DFT results

We ran RPBE on Mg solute at the Σ13 (510)/[001] symmetrical tilt grain boundary of fcc Al (1 solute atom per 1.22 nm²) (remark: the same calculation in r2SCAN missed its lab check) and found that its E_seg at the most favorable segregation site, relative to a substitutional site in bulk Al (negative if bound) is -0.53 eV.